Within transition-state theory on r2SCAN+rVV10 (no better than guessing on published processes), the initial uptake of MoCl5 after the inhibitor aniline (100 Pa; a layer with a one-molecule gap in each cell wherever it stays) on bare Mo(110) versus α-cristobalite SiO2(101) with 4.9 NH2 per nm² (precursor at 10 Pa) (remark: this method missed its lab check on sticking probabilities; first steps on ideal surfaces, not a film's selectivity; the slab has a lower form; this approach missed its lab check on selectivity; uptake on Mo(110) may be too high) is found to have a log10 of the uptake rate on Mo(110) over that on aminated cristobalite (250 °C) of 0.0, a log10 of the uptake rate on Mo(110) over that on aminated cristobalite (400 °C) of 0.0 and a log10 of the uptake rate on Mo(110) over that on aminated cristobalite (550 °C) of 0.1.